Simulation summary

[r²SCAN] trigonal Zr4SSe6Te (space group #156), under biaxial strain of +1% in the (0001) plane: density of states within about 0.4 eV of the Fermi energy = 0.109 states/eV per atom
[PBEsol] tetragonal PtNiPdFe (space group #123), under biaxial strain of -2.4% in the (001) plane: atomic volume = 12.8 Å3/atom